First-principles data

TaPt6Ga [Amm2] was studied in r²SCAN, where its calculated band gap Eg equals 0.0 eV.